At the r2SCAN meta-GGA level, Au₂Ba₂Ca₃ (space group C2/m) (remark: metallic, and in good metals electrons carry most of the heat) shows a bulk over shear modulus of 2.21, a longitudinal sound speed of 2.55 km/s, a transverse sound speed of 1.36 km/s, a mean sound speed of 1.51 km/s, a Debye temperature of 135 K and a minimum lattice thermal conductivity of 0.26 W/(m K).
According to r2SCAN+rVV10, AsPbRb (space group P6₃mc) has a bulk over shear modulus of 1.75, a longitudinal sound speed of 2.77 km/s, a transverse sound speed of 1.58 km/s, a mean sound speed of 1.75 km/s, a Debye temperature of 160 K and a minimum lattice thermal conductivity of 0.31 W/(m K).
According to r2SCAN+U, Cl₆NaPuSr (space group P-31c) has a volume of 30.0 Å³ per atom.
At the r2SCAN meta-GGA level, CaScMgIn (space group F-43m) shows a unscreened plasma energy of free electrons of 2.71 eV, a lowest plasmon of 11.50 eV, a plasmonic quality −ε1/ε2 at 633 nm of 0.23, a sunlight absorbed by an opaque piece of 44 %, a daylight through a 10 nm film of 33 % and a mean interband ε2 from 800 to 2500 nm of 38.
According to r2SCAN meta-GGA, α-C₂SiTi₃ has a mean Bader basin volume (Ti) of 8.6 Å³, a mean Bader basin volume (Si) of 20.9 Å³ and a mean Bader basin volume (C) of 12.6 Å³.
According to r2SCAN meta-GGA, Co₄TaTi₃ (space group R-3m) has a states at the Fermi level of 0.69 per eV per atom.
At the r2SCAN meta-GGA level, Bi₄Cs₆O₉ (space group P-1) shows an elastic constant (C44) of 7.7 GPa, an elastic constant (C55) of 8.9 GPa, an elastic constant (C66) of 5.7 GPa, an elastic constant (C14) of -2.6 GPa, an elastic constant (C15) of 0.9 GPa and an elastic constant (C16) of -1.1 GPa.
At the r2SCAN meta-GGA level, LiLuO₈W₂ (space group P2/c) shows a shear modulus of 46.4 GPa, a Young's modulus of 121 GPa, a Poisson ratio of 0.31, a density of 7.89 g/cm³, a hydrostatic bulk modulus of 101 GPa and a universal anisotropy index of 1.1.
According to r2SCAN meta-GGA, InPd₈Sb₂ (space group Cm) has a quadrupole coupling size (Sb) of 81.8 MHz and a highest NQR line (Sb) of 23.5 MHz.
According to r2SCAN+rVV10, C₃₂H₂₀Cu₂Mo₄N₄O₁₇ (space group P-1) has an elastic constant (C45) of -0.6 GPa, an elastic constant (C46) of -8.0 GPa and an elastic constant (C56) of -4.0 GPa.
According to r2SCAN+rVV10, I₆PbSr₂ (space group C2/m) has a mean Bader basin volume (Sr) of 20.4 Å³, a mean Bader basin volume (Pb) of 27.0 Å³ and a mean Bader basin volume (I) of 54.3 Å³.
According to HSE06 hybrid DFT, Cs₂F₆Rh (space group I4/mmm) has a theoretical band gap of 2.29 eV.
At the r2SCAN+rVV10 level, As₂La₆SbSe₃ (space group C2/m) shows a unscreened plasma energy of free electrons of 3.64 eV, a least unscreened plasma energy over polarisations of 3.41 eV, a lowest plasmon of 1.40 eV, a width of clear window above plasmon of 0.39 eV, a sunlight absorbed by an opaque piece of 60 % and a daylight through a 10 nm film of 59 %.
At the r2SCAN meta-GGA level, ScNb2Ga4 (space group I4/mmm) shows a shear modulus of 76.8 GPa, a Young's modulus of 192 GPa, a Poisson ratio of 0.25, a density of 7.00 g/cm³, a hydrostatic bulk modulus of 130 GPa and a universal anisotropy index of 0.48.
At the r2SCAN meta-GGA level, Sc2SiC (space group C2/c) shows a states at the Fermi level per eV per atom of its element (Sc 3d) of 0.13, a states at the Fermi level per eV per atom of its element (Si 3p) of 0.12 and a states at the Fermi level per eV per atom of its element (C 2p) of 0.016.
At the r2SCAN meta-GGA level, Cu₃K₃S₇Th₂ (space group Cmcm) shows an electron density of states mass of 1.7 m_e, an effective density of conduction states at 300 K of 5.6e+19 per cm³, a distance to the next conduction band of 0.00 eV, a hole mass of 1.7 m_e, a hole density of states mass of 4.6 m_e and an effective density of valence states at 300 K of 2.5e+20 per cm³.